When monoclinic (P21/c) Hf0.5Zr0.5O2 with Sr on 6.25% of the cation sites and W on 6.25% of the cation sites (stress-free, one quasi-random Hf14Zr14Sr2W2O64 cell) is calculated with r2SCAN+rVV10, the average effective coordination number of W is 6.2, the average bond length of W is 1.968 Å, the average effective coordination number of O is 3.2 and the average bond length of O is 2.122 Å.